Relaxed structures from a DFT study of SiI2CH3 adsorbed on Si-terminated Mo5Si3(110)

They can include metastable forms and reference structures, such as a clean host or a free molecule. Learned potentials proposed many of the starting structures, and made any amorphous part.

A slab (CH3I2Mo30Si25), relaxed in rev-vdW-DF2 with the first 21 atoms held:
61
Lattice="10.0396 0 0 -0.743 10.012 0 0 0 25" pbc="T T F"
Si 9.141 0.834 6
Si 7.344 2.503 6
Si 5.547 4.172 6
Si 3.75 5.84 6
Si 1.953 7.509 6
Si 0.156 9.178 6
Mo 6.842 0.161 7.01
Mo 1.4 1.508 7.01
Mo 3.248 3.498 7.01
Mo 7.846 4.845 7.01
Mo -0.346 6.835 7.01
Mo 4.251 8.183 7.01
Si 4.121 0.834 7.129
Si 0.527 4.172 7.129
Si 6.973 7.509 7.129
Mo 8.93 2.409 8.058
Mo 5.758 2.597 8.058
Mo 5.335 5.746 8.058
Mo 2.164 5.935 8.058
Mo 1.741 9.083 8.058
Mo 8.61 9.272 8.058
Mo 5.01 0.009 9.414
Si 0.77 0.822 9.378
Si 7.473 0.822 9.382
Mo 3.231 1.65 9.382
Mo 1.404 3.345 9.418
Si 3.876 4.187 9.38
Si 7.212 4.182 9.379
Mo -0.359 4.988 9.428
Mo 7.854 6.698 9.432
Si 0.296 7.498 9.385
Si 3.639 7.516 9.444
Mo 6.083 8.335 9.457
Mo 8.943 2.412 10.717
Mo 5.763 2.557 10.707
Mo 1.769 9.07 10.75
Mo 8.569 9.265 10.749
Mo 5.328 5.781 10.788
Mo 2.17 5.916 10.774
Si 4.068 0.847 11.727
Mo 1.397 1.489 11.722
Mo 3.219 3.354 11.681
Mo 7.857 4.874 11.723
Mo -0.39 6.817 11.721
Mo 6.871 0.184 11.825
Si 0.522 4.16 11.824
Si 6.956 7.497 11.831
Mo 4.269 8.24 12.029
Si 5.534 4.087 12.7
Si 0.138 9.152 12.748
Si 9.175 0.859 12.808
Si 7.395 2.559 12.754
Si 3.623 5.55 12.838
Si 1.905 7.498 12.768
I 4.912 9.943 14.323
Si 4.301 7.052 14.4
I 6.544 6.351 15.38
H 2.32 7.826 15.732
C 3.271 7.325 15.962
H 3.057 6.345 16.413
H 3.833 7.927 16.689

A slab (CH3I2Mo30Si25), relaxed in rev-vdW-DF2 with the first 21 atoms held:
61
Lattice="10.0396 0 0 -0.743 10.012 0 0 0 25" pbc="T T F"
Si 9.141 0.834 6
Si 7.344 2.503 6
Si 5.547 4.172 6
Si 3.75 5.84 6
Si 1.953 7.509 6
Si 0.156 9.178 6
Mo 6.842 0.161 7.01
Mo 1.4 1.508 7.01
Mo 3.248 3.498 7.01
Mo 7.846 4.845 7.01
Mo -0.346 6.835 7.01
Mo 4.251 8.183 7.01
Si 4.121 0.834 7.129
Si 0.527 4.172 7.129
Si 6.973 7.509 7.129
Mo 8.93 2.409 8.058
Mo 5.758 2.597 8.058
Mo 5.335 5.746 8.058
Mo 2.164 5.935 8.058
Mo 1.741 9.083 8.058
Mo 8.61 9.272 8.058
Mo 5.007 0.014 9.444
Si 0.775 0.832 9.378
Si 7.451 0.821 9.413
Mo 3.24 1.655 9.424
Mo 1.413 3.355 9.423
Si 3.877 4.169 9.378
Si 7.225 4.17 9.373
Mo -0.351 4.997 9.423
Mo 7.855 6.695 9.423
Si 0.274 7.517 9.38
Si 3.64 7.521 9.388
Mo 6.089 8.338 9.456
Mo 8.945 2.42 10.693
Mo 5.765 2.569 10.738
Mo 5.349 5.769 10.719
Mo 2.171 5.93 10.72
Mo 1.766 9.098 10.726
Mo 8.563 9.285 10.746
Mo 1.432 1.529 11.722
Mo 3.244 3.471 11.725
Mo 7.871 4.909 11.711
Mo -0.358 6.849 11.734
Si 4.124 0.831 11.813
Si 0.533 4.181 11.828
Si 6.968 7.526 11.82
Mo 4.23 8.119 11.882
Mo 6.848 0.226 11.951
Si 7.428 2.62 12.741
Si 5.563 4.169 12.718
Si 1.899 7.51 12.747
Si 0.147 9.196 12.731
Si 9.207 0.899 12.771
Si 3.74 5.759 12.767
Si 4.655 7.985 14.323
I 6.27 0.414 14.823
H 6.95 7.215 14.901
H 5.742 5.969 15.33
C 5.951 7.05 15.334
I 2.583 7.774 15.85
H 5.947 7.406 16.373

A slab (CH3I2Mo30Si25), relaxed in rev-vdW-DF2 with the first 21 atoms held:
61
Lattice="10.0396 0 0 -0.743 10.012 0 0 0 25" pbc="T T F"
Si 9.141 0.834 6
Si 7.344 2.503 6
Si 5.547 4.172 6
Si 3.75 5.84 6
Si 1.953 7.509 6
Si 0.156 9.178 6
Mo 6.842 0.161 7.01
Mo 1.4 1.508 7.01
Mo 3.248 3.498 7.01
Mo 7.846 4.845 7.01
Mo -0.346 6.835 7.01
Mo 4.251 8.183 7.01
Si 4.121 0.834 7.129
Si 0.527 4.172 7.129
Si 6.973 7.509 7.129
Mo 8.93 2.409 8.058
Mo 5.758 2.597 8.058
Mo 5.335 5.746 8.058
Mo 2.164 5.935 8.058
Mo 1.741 9.083 8.058
Mo 8.61 9.272 8.058
Mo 5.001 0.015 9.426
Si 7.47 0.838 9.378
Si 0.786 0.852 9.411
Mo 3.234 1.655 9.449
Si 3.858 4.159 9.397
Si 7.223 4.166 9.376
Mo -0.355 4.985 9.423
Mo 7.853 6.686 9.423
Si 0.28 7.509 9.374
Si 3.623 7.509 9.38
Mo 6.088 8.329 9.423
Mo 1.412 3.344 9.452
Mo 8.974 2.403 10.746
Mo 5.726 2.586 10.72
Mo 5.332 5.75 10.715
Mo 2.156 5.91 10.734
Mo 1.735 9.121 10.734
Mo 8.599 9.261 10.697
Mo 6.803 0.143 11.721
Mo 7.871 4.844 11.717
Mo -0.366 6.782 11.712
Mo 4.255 8.214 11.733
Si 4.111 0.846 11.827
Si 0.542 4.158 11.825
Si 6.968 7.506 11.826
Mo 1.383 1.451 11.947
Mo 3.273 3.563 11.907
Si 7.343 2.492 12.726
Si 5.615 4.185 12.743
Si 1.943 7.514 12.717
Si 0.087 9.068 12.749
Si 9.065 0.769 12.762
Si 3.793 5.924 12.778
Si 3.001 3.711 14.386
I 1.806 1.381 14.82
I 1.19 5.215 15.413
H 5.018 2.909 15.606
C 4.269 3.696 15.79
H 4.785 4.666 15.859
H 3.767 3.498 16.748

A slab (CH3I2Mo30Si25), relaxed in rev-vdW-DF2 with the first 21 atoms held:
61
Lattice="10.0396 0 0 -0.743 10.012 0 0 0 25" pbc="T T F"
Si 9.141 0.834 6
Si 7.344 2.503 6
Si 5.547 4.172 6
Si 3.75 5.84 6
Si 1.953 7.509 6
Si 0.156 9.178 6
Mo 6.842 0.161 7.01
Mo 1.4 1.508 7.01
Mo 3.248 3.498 7.01
Mo 7.846 4.845 7.01
Mo -0.346 6.835 7.01
Mo 4.251 8.183 7.01
Si 4.121 0.834 7.129
Si 0.527 4.172 7.129
Si 6.973 7.509 7.129
Mo 8.93 2.409 8.058
Mo 5.758 2.597 8.058
Mo 5.335 5.746 8.058
Mo 2.164 5.935 8.058
Mo 1.741 9.083 8.058
Mo 8.61 9.272 8.058
Mo 5.004 0.012 9.423
Si 0.769 0.837 9.376
Si 7.471 0.837 9.378
Mo 3.235 1.651 9.424
Mo 1.404 3.352 9.423
Si 3.874 4.172 9.374
Si 7.237 4.184 9.411
Mo 7.857 6.685 9.449
Si 0.268 7.492 9.397
Si 3.627 7.506 9.38
Mo 6.091 8.325 9.426
Mo -0.363 4.993 9.452
Mo 8.921 2.453 10.747
Mo 5.748 2.585 10.697
Mo 5.374 5.742 10.734
Mo 2.14 5.924 10.734
Mo 1.745 9.079 10.715
Mo 8.6 9.239 10.72
Mo 6.827 0.12 11.721
Mo 1.396 1.533 11.717
Mo 3.196 3.473 11.711
Mo 4.283 8.189 11.732
Si 4.118 0.829 11.826
Si 0.512 4.186 11.825
Si 6.985 7.5 11.826
Mo 7.791 4.824 11.948
Mo -0.282 6.865 11.907
Si 9.129 0.832 12.726
Si 5.442 4.093 12.749
Si 3.757 5.831 12.717
Si 0.164 9.247 12.743
Si 7.284 2.423 12.762
Si 2.034 7.557 12.778
Si -0.111 6.602 14.386
I 7.686 5.248 14.821
I 1.515 4.9 15.412
H 8.983 8.553 15.605
C -0.214 7.867 15.788
H 0.713 8.456 15.851
H -0.369 7.354 16.748

A slab (CH3I2Mo30Si25), relaxed in rev-vdW-DF2 with the first 21 atoms held:
61
Lattice="10.0396 0 0 -0.743 10.012 0 0 0 25" pbc="T T F"
Si 9.141 0.834 6
Si 7.344 2.503 6
Si 5.547 4.172 6
Si 3.75 5.84 6
Si 1.953 7.509 6
Si 0.156 9.178 6
Mo 6.842 0.161 7.01
Mo 1.4 1.508 7.01
Mo 3.248 3.498 7.01
Mo 7.846 4.845 7.01
Mo -0.346 6.835 7.01
Mo 4.251 8.183 7.01
Si 4.121 0.834 7.129
Si 0.527 4.172 7.129
Si 6.973 7.509 7.129
Mo 8.93 2.409 8.058
Mo 5.758 2.597 8.058
Mo 5.335 5.746 8.058
Mo 2.164 5.935 8.058
Mo 1.741 9.083 8.058
Mo 8.61 9.272 8.058
Mo 5.006 0.01 9.427
Si 0.781 0.825 9.382
Si 7.457 0.826 9.408
Mo 3.239 1.651 9.422
Mo 1.406 3.35 9.433
Si 3.86 4.181 9.385
Si 7.222 4.173 9.376
Mo -0.356 4.982 9.424
Mo 7.862 6.696 9.416
Si 0.294 7.507 9.378
Si 3.624 7.506 9.402
Mo 6.085 8.329 9.424
Mo 8.936 2.415 10.729
Mo 5.752 2.578 10.723
Mo 5.355 5.761 10.72
Mo 8.578 9.267 10.725
Mo 2.132 5.916 10.772
Mo 1.753 9.096 10.756
Mo 1.396 1.51 11.735
Mo 3.252 3.485 11.737
Mo 7.852 4.85 11.726
Mo -0.382 6.829 11.714
Si 4.102 0.848 11.791
Si 0.523 4.175 11.845
Si 6.988 7.491 11.803
Mo 4.213 8.148 11.827
Mo 6.85 0.188 11.865
Si 5.55 4.166 12.749
Si 0.104 9.172 12.74
Si 9.154 0.831 12.774
Si 7.337 2.528 12.774
Si 3.793 5.808 12.75
Si 1.947 7.493 12.848
Si 5.11 9.175 13.946
H 4.2 0.803 14.839
C 4.929 0.111 15.29
I 1.612 6.897 15.305
I 6.671 7.693 15.305
H 5.649 0.692 15.888
H 3.654 9.431 15.959
